Calculated properties

porous OSG low-k dielectric (SiCOH) with Si:CH3 = 3:2 (represented by Si27C18O45H54), reaction Si-O + NH3 → Si-NH2 + H-O of one molecule with one Si-O bond, attack at the Si of one SiO3C1 unit, 1.62 Å bond taken as typical, leaving O shared by 2 Si with a bridging angle of 152° by rev-vdW-DF2 on r2SCAN+rVV10 geometries (remark: the same calculation in r2SCAN+rVV10 missed its lab check on reaction energies; the glass is a bond-switching model) => reaction energy (from the free gas and the empty glass, negative if favourable) 0.60 eV
I41/amd TiO2 (anatase) as a freestanding (100) slab 3 cation layers thick, no adsorbates by PBEsol on r2SCAN+rVV10 geometries (remark: not checked against measurements; these methods wrongly put other TiO2 phases below rutile) => energy of the crystal that it was cut from relative to the bulk rutile (P42/mnm) phase -63.4 meV per cation